First-principles data

Task: estimate the a mean-field microkinetic model on optB88-vdW//rev-vdW-DF2 (worse than guessing on published processes) result for thermal CoSi2 ALD on Si-terminated CoSi2(111) with Co(iPr2DAD)2 as the cobalt source and SiH2Cl2 as the subsequent co-reactant (doses: 10 Pa for 2 s then 100 Pa for 10 s, with 5 s purges, iPr-dad: 1,4-diisopropyl-1,4-diazabutadiene) (remark: this model missed its lab check; growth from the precursor alone may be false; the model has no sink for the precursor's carbon, so any that stays limits growth; some by-products' volatility is assumed; no growth of CoSi2, with solid Si3N4 favoured; that may be false, as this functional puts deposition too far uphill).
Answer: net growth per cycle (GPC) of Co at 300 °C 0.00 atoms/nm² and net growth per cycle (GPC) of Si at 300 °C 0.00 atoms/nm²